{"formula": "MgLa2HfO6", "sg": "R3", "case": "on the lattice of MgY2HfO6", "xc": "DD-r²SCANH", "theoretical energy band gap [eV]": 7.14}
{"formula": "Cu1 Ga1 Se4 Zn2", "sg": "Pmm2, #25", "xc": "HSE06", "theoretical energy band gap [eV]": 0.72}
{"formula": "Ag3 Cl7 Hf1", "sg": "Cm, #8", "xc": "AM05", "theoretical energy band gap [eV]": 2.67}
{"formula": "BaTa4C6", "sg": "P4/mmm", "case": "+1% uniaxial strain along [110]", "xc": "r²SCAN+rVV10", "theoretical energy band gap [eV]": 0.00}